{"formula": "fluorinated α-Al2O3(1-102), with 8.2 terminal F and 8.2 bridging F per nm²", "case": "surface Al atom (bonded to 3 F and 3 O; 1.6 Å below the surface's top heavy atom; one of 10 alike)", "xc": "PBEsol ΔSCF on r2SCAN+rVV10 geometries", "remark": "its lab check passed, but had no case like this; the surface is metastable, as it has a lower form", "core-level Al 2p3/2 binding-energy shift (relative to the substrate's own line) [eV]": 0.20}
{"formula": "bare NiAl(110) surface", "case": "surface Al atom (bonded to 6 Ni and 4 Al, and to Cl of the adsorbate; level with the adsorbate-free surface's top heavy atom) beside adsorbed atomic Cl, adsorbate coverage of 1.08 per nm²", "xc": "RPBE ΔSCF on r2SCAN+rVV10 geometries", "remark": "its lab check passed, but had no case like this", "core-level Al 2p3/2 binding-energy shift (relative to the substrate's own line) [eV]": 0.43}
{"formula": "bare RuAl(110) surface", "case": "surface Al atom (bonded to 6 Ru and 3 Al, and to F of the adsorbate; level with the adsorbate-free surface's top heavy atom) beside reacted HF (split into F (on Al and Ru) and H (on Ru)), adsorbate coverage of 1.00 per nm²", "xc": "r2SCAN ΔSCF on r2SCAN+rVV10 geometries", "remark": "its lab check passed, but had no case like this; other products may be lower", "core-level Al 2p3/2 binding-energy shift (relative to the substrate's own line) [eV]": 1.02, "initial-state part of the Al 2p3/2 shift (relative to the substrate's own line) [eV]": 0.88, "final-state (screening) part of the Al 2p3/2 shift (relative to the substrate's own line) [eV]": 0.14}
{"formula": "alpha-quartz SiO₂(0001) bearing 9.7 geminal silanol groups per square nanometer", "case": "Al atom (bonded to 2 C and Cl, and to O of the surface) of intact adsorbed AlMe2Cl, adsorbate coverage of 0.70 per nm²", "xc": "r2SCAN ΔSCF on r2SCAN+rVV10 geometries", "remark": "not checked against measurements", "core-level Al 2p3/2 binding-energy shift (relative to Al bonded to 2 C and Cl in gaseous AlMe2Cl) [eV]": -1.55, "initial-state part of the Al 2p3/2 shift (relative to Al bonded to 2 C and Cl in gaseous AlMe2Cl) [eV]": -0.71, "final-state (screening) part of the Al 2p3/2 shift (relative to Al bonded to 2 C and Cl in gaseous AlMe2Cl) [eV]": -0.84}
{"formula": "Ru(0001)-(2×2) with 0.25 ML of O in hcp sites", "case": "Al atom (in C2H6Al; bonded to 2 C, and to O and 2 Ru of the surface) of reacted AlMe3 (split into C2H6Al (on O and Ru) and CH3 (on Ru)), adsorbate coverage of 0.99 per nm²", "xc": "RPBE ΔSCF on r2SCAN+rVV10 geometries", "remark": "not checked against measurements; other products may be lower", "core-level Al 2p3/2 binding-energy shift (relative to Al bonded to 3 C in gaseous AlMe3, after adding the adsorbate-free surface's work function) [eV]": -1.37}
{"formula": "bare AlN(10-10) surface", "case": "surface Al atom (bonded to 3 N, and to F of the adsorbate; 0.1 Å above the adsorbate-free surface's top heavy atom; Al-N 1.84 to 1.92 Å, Al-adsorbate F 1.68 Å) beside reacted SF6 (split into F3S (on N) and 3 × F (on Al)), adsorbate coverage of 1.08 per nm²", "xc": "PBEsol ΔSCF on r2SCAN+rVV10 geometries", "remark": "its lab check passed, but had no case like this; other products may be lower", "core-level Al 2p3/2 binding-energy shift (relative to the substrate's own line) [eV]": -0.02}